At the rSCAN level, Ag substituting for Mg in half-Heusler MgNiSb in F-43m (1 in 8) (remark: doubtful: it includes the strain energy of another functional's geometry) shows a substitutional energy of 1.39 eV.
According to HSE06 hybrid DFT, a Sn substitutional on Ga (site 1 of 2) in As7 Ga2 In5 in Cm (substitution level 1/6) (remark: doubtful: it includes the strain energy of another functional's geometry) has a substitutional energy of 1.13 eV.